Simulation summary

PBE0-D3(BJ) on r2SCAN+rVV10 geometries predicts that one N2 molecule in amorphous SiOCN containing 11 atomic percent hydrogen (modeled as Si₄₀O₄₀N₁₈C₁₀H₁₄) (at one cell's bottleneck, in a ring of 10 Si, 2 C, 2 N and 6 O atoms, centred 2.19 Å from the nearest atom of the undisturbed glass, closest contact N to H 2.31 Å) (remark: not checked against measurements; the glass is a bond-switching model; for the intact gas, which may also react with the glass) has a permeation barrier (highest point on the lowest-barrier path through the glass, relative to the free gas) of 0.83 eV and a migration energy Em (deepest site to the peak of the lowest-barrier path across the glass) of 1.15 eV.

PBE0-D3(BJ) on r2SCAN+rVV10 geometries predicts that one H2O molecule in a-C:H (36 at.% H, C₉₆H₅₄) (at one cell's bottleneck, in a ring of 21 C atoms, centred 1.31 Å from the nearest atom of the undisturbed glass, closest contact H to C 1.73 Å) (remark: not checked against measurements; the glass is a bond-switching model; for the intact gas, which may also react with the glass) has a permeation barrier (highest point on the lowest-barrier path through the glass, relative to the free gas) of 0.85 eV and a migration energy Em (deepest site to the peak of the lowest-barrier path across the glass) of 1.32 eV.

PBE0-D3(BJ) on r2SCAN+rVV10 geometries predicts that one HF molecule in vitreous Si₄O₅N₂ (at one cell's bottleneck, in a ring of 8 Si, 1 N and 7 O atoms, centred 2.34 Å from the nearest atom of the undisturbed glass, closest contact H to O 1.80 Å) (remark: not checked against measurements; a learned potential made the glass; for the intact gas, which may also react with the glass; one of the path's saddles is unconfirmed, so the barrier may be too low; the top is approximate, as no saddle converged) has a permeation barrier (highest point on the lowest-barrier path through the glass, relative to the free gas) of 0.07 eV and a migration energy Em (deepest site to the peak of the lowest-barrier path across the glass) of 0.55 eV.

r2SCAN on r2SCAN+rVV10 geometries predicts that one Xe atom in low-density amorphous SiO₂ (at one cell's bottleneck, in a ring of 9 Si and 9 O atoms, centred 2.56 Å from the nearest atom of the undisturbed glass, closest contact Xe to O 2.98 Å) (remark: not checked against measurements; the glass is a bond-switching model) has a permeation barrier (highest point on the lowest-barrier path through the glass, relative to the free gas) of 0.74 eV and a migration energy Em (deepest site to the peak of the lowest-barrier path across the glass) of 0.84 eV.

r2SCAN+rVV10 gives one He atom in hydrogenated amorphous silicon carbonitride (SiCN:H) with 39% H (modelled as Si36N22C28H54) (at one cell's bottleneck, in a ring of 13 Si, 10 C and 3 N atoms, centred 1.98 Å from the nearest atom of the undisturbed glass, closest contact He to H 2.04 Å) (remark: not checked against measurements; the glass is a bond-switching model) a permeation barrier (highest point on the lowest-barrier path through the glass, relative to the free gas) of 0.14 eV, a migration energy Em (deepest site to the peak of the lowest-barrier path across the glass) of 0.17 eV and a ΔE_ZPE for the barrier to permeation of 0.03 eV.

r2SCAN on r2SCAN+rVV10 geometries gives one HCl molecule in hydrogenated amorphous SiC with 42 atomic percent hydrogen (simulated as Si₄₀C₄₄H₆₀) (at one cell's bottleneck, centred 1.82 Å from the nearest atom of the undisturbed glass, closest contact H to H 1.23 Å) (remark: not checked against measurements; the glass is a bond-switching model; for the intact gas, which may also react with the glass; a lower path may be missing) a permeation barrier (highest point on the lowest-barrier path through the glass, relative to the free gas) of 1.40 eV and a migration energy Em (deepest site to the peak of the lowest-barrier path across the glass) of 1.44 eV.

PBE0-D3(BJ) on r2SCAN+rVV10 geometries predicts that one Ar atom in fluorinated silicate glass (SiOF) containing 7 at.% F (Si₃₆F₈O₆₈ cell) (at one cell's bottleneck, centred 2.44 Å from the nearest atom of the undisturbed glass, closest contact Ar to F 2.76 Å) (remark: not checked against measurements; the glass is a bond-switching model) has a permeation barrier (highest point on the lowest-barrier path through the glass, relative to the free gas) of 0.34 eV and a migration energy Em (deepest site to the peak of the lowest-barrier path across the glass) of 0.57 eV.

PBE0-D3(BJ) on r2SCAN+rVV10 geometries gives one Ar atom in vitreous Si₂N₂O (remark: not checked against measurements; a learned potential made the glass) an overall permeation barrier along the optimal minimum-energy path (MEP) through the glass, referenced to the isolated gas species (5-cell median) of 4.76 eV.

r2SCAN on r2SCAN+rVV10 geometries predicts that one Ne atom in H₁₂Si₁₀₈ model of a-Si:H with 10% H (at one cell's bottleneck, in a ring of 8 Si atoms, centred 2.29 Å from the nearest atom of the undisturbed glass, closest contact Ne to Si 2.47 Å) (remark: not checked against measurements; a learned potential made the glass) has a permeation barrier (highest point on the lowest-barrier path through the glass, relative to the free gas) of 2.21 eV and a migration energy Em (deepest site to the peak of the lowest-barrier path across the glass) of 1.95 eV.

r2SCAN on r2SCAN+rVV10 geometries predicts that one Xe atom in BPSG with an atomic ratio B:P:Si = 3:2:14 (modeled as Si₂₈B₆P₄O₇₅) (at one cell's bottleneck, centred 1.57 Å from the nearest atom of the undisturbed glass, closest contact Xe to O 2.83 Å) (remark: not checked against measurements; the glass is a bond-switching model; a lower path may be missing) has a permeation barrier (highest point on the lowest-barrier path through the glass, relative to the free gas) of 2.84 eV and a migration energy Em (deepest site to the peak of the lowest-barrier path across the glass) of 2.47 eV.

r2SCAN on r2SCAN+rVV10 geometries predicts that one CO2 molecule in phosphosilicate glass (P/Si molar ratio 0.125, simulated as Si₃₂P₄O₇₄) (at one cell's bottleneck, in a ring of 7 Si, 1 P and 8 O atoms, centred 2.04 Å from the nearest atom of the undisturbed glass, closest contact C to O 2.48 Å) (remark: not checked against measurements; the glass is a bond-switching model) has a permeation barrier (highest point on the lowest-barrier path through the glass, relative to the free gas) of 1.32 eV and a migration energy Em (deepest site to the peak of the lowest-barrier path across the glass) of 1.46 eV.

PBE0-D3(BJ) on r2SCAN+rVV10 geometries predicts that one CO molecule in hydrogenated amorphous silicon nitride (SiN:H) with 20% H (modelled as Si44N62H26) (at one cell's bottleneck, in a ring of 9 Si and 9 N atoms, centred 1.87 Å from the nearest atom of the undisturbed glass, closest contact C to H 1.84 Å) (remark: not checked against measurements; the glass is a bond-switching model; for the intact gas, which may also react with the glass) has a permeation barrier (highest point on the lowest-barrier path through the glass, relative to the free gas) of 0.90 eV and a migration energy Em (deepest site to the peak of the lowest-barrier path across the glass) of 1.39 eV.

rev-vdW-DF2 on r2SCAN+rVV10 geometries predicts that one Ar atom in vitreous Al₃O₃N (at one cell's bottleneck, in a ring of 7 Al, 2 N and 5 O atoms, centred 0.81 Å from the nearest atom of the undisturbed glass, closest contact Ar to Al 2.39 Å) (remark: not checked against measurements; a learned potential made the glass; bonds of the glass change; a lower path may be missing) has a permeation barrier (highest point on the lowest-barrier path through the glass, relative to the free gas) of 5.18 eV and a migration energy Em (deepest site to the peak of the lowest-barrier path across the glass) of 4.03 eV.

r2SCAN+rVV10 gives one NH3 molecule in Si₂₇C₁₈O₄₅H₅₄ model of porous organosilicate glass (SiCOH) with two methyls for every three silicon atoms (at one cell's bottleneck, centred 2.45 Å from the nearest atom of the undisturbed glass, closest contact H to H 2.29 Å) (remark: not checked against measurements; the glass is a bond-switching model; the top is approximate, as no saddle converged) a permeation barrier (highest point on the lowest-barrier path through the glass, relative to the free gas) of -0.24 eV, a migration energy Em (deepest site to the peak of the lowest-barrier path across the glass) of 0.20 eV and a ΔE_ZPE for the barrier to permeation of 0.05 eV.

r2SCAN+rVV10 predicts that one Kr atom in threefold-coordinated (sp²) amorphous BN (at one cell's bottleneck, in a ring of 6 B and 6 N atoms, centred 1.77 Å from the nearest atom of the undisturbed glass, closest contact Kr to B 2.45 Å) (remark: not checked against measurements; the glass is a bond-switching model) has a permeation barrier (highest point on the lowest-barrier path through the glass, relative to the free gas) of 5.94 eV, a migration energy Em (deepest site to the peak of the lowest-barrier path across the glass) of 6.37 eV and a ΔE_ZPE for the barrier to permeation of 0.03 eV.

rev-vdW-DF2 on r2SCAN+rVV10 geometries predicts that one He atom in organosilicate glass (SiCOH) with one methyl group to each Si (modelled as Si22C22O33H66) (remark: not checked against measurements; the glass is a bond-switching model; in some cells the top is approximate, as no saddle converged) has an overall permeation barrier along the optimal minimum-energy path (MEP) through the glass, referenced to the isolated gas species (5-cell median) of 0.20 eV and a median diffusion barrier over 5 cells (highest point on the lowest-barrier path through the glass, relative to the lowest-energy site) of 0.25 eV.